Calculated properties

The (010) surface of Cd5S3Se2 (Imm2) (10.5 Å film) was studied in r2SCAN+D4, where its valence band maximum below the vacuum level equals 6.06 eV.
a (11-20)-oriented Cd<sub>4</sub>ZnS<sub>4</sub>Se surface (No. 160) (slab thickness = 4.1 Å) was studied in DFT (r2SCAN), where its valence band maximum below the vacuum level equals 6.19 eV.
a (110)-oriented VNbO<sub>4</sub> surface (No. 12) (slab thickness = 3.7 Å) was studied in hybrid DFT (HSE06), where its valence band maximum below the vacuum level equals 6.43 eV.
Within DFT (r2SCAN), the (100) surface of K2NaNbO4 (I-4) (8.6 Å film) is found to have a valence band maximum below the vacuum level of 4.74 eV.
A two-dimensional (2D) nanosheet of ZrSn<sub>2</sub>Se<sub>6</sub> (No. 162) (layer number N = 1) was studied in DFT (r2SCAN), where its valence band maximum below the vacuum level equals 6.43 eV.
a (010)-oriented RuSbAs surface (No. 14) (slab thickness = 6.4 Å) was studied in DFT (PBEsol), where its valence band maximum below the vacuum level equals 4.82 eV.
A two-dimensional (2D) nanosheet of SiBiTe<sub>3</sub> was studied in PBEsol+D3(BJ), where its valence band maximum below the vacuum level equals 5.38 eV.
Within HSEsol, the (11-20) surface of Cd3Hg2Se5 (R3m) (6.5 Å film) is found to have a valence band maximum below the vacuum level of 6.01 eV.
The (010) face of suredaite (PbSnS<sub>3</sub>) (slab thickness = 3.9 Å) was studied in optPBE-vdW, where its valence band maximum below the vacuum level equals 6.26 eV.
Within r2SCAN+rVV10, a two-dimensional (2D) nanosheet of SrGe<sub>2</sub>As<sub>2</sub> (No. 166) (thickness of 2 layers) is found to have a valence band maximum below the vacuum level of 4.20 eV.
The (11-20) surface of BiGaO3 (R-3) (7.8 Å film) was studied in hybrid DFT (HSE06), where its valence band maximum below the vacuum level equals 6.96 eV.
a (010)-oriented CuZnGaSe<sub>3</sub> surface (No. 8) (slab thickness = 7.9 Å) was studied in DFT (PBEsol), where its valence band maximum below the vacuum level equals 5.16 eV.